At the r2SCAN level, TaCu2Si2 in P-3m1 shows a formation energy of 0.0 eV/atom.
At the r2SCANh level, monoclinic La₄O₂₈Rb₄ReSbTa₆ in Cm, #8 shows a calculated band gap with spin-orbit coupling of 1.64 eV, a density of 6.80 g/cm³ and an energy above competing phases of 44 meV/atom.